Crystal, Symmetry, Method, Result
orthorhombic K1 O6 Ta1 W1, "Ima2, orthorhombic", HSE06, theoretical band gap Eg 4.76 eV
monoclinic Fe1 Na1 Nd1 O6 W1, "P21, monoclinic", r²SCAN+U, formation energy of a surface O vacancy 5.02 eV